D022 NbPd3 (space group I4/mmm), Zn substituting for Pd (site 2 of 2), 1 in 27 / r2SCAN-L / density of states within about 0.4 eV of the Fermi level 0.541 states/eV per atom
Ag2PdF4, (010) film, about 9 Å thick (on the ordered crystal's own axes), with Cl for the outermost F / HSEsol / ionization potential 7.03 eV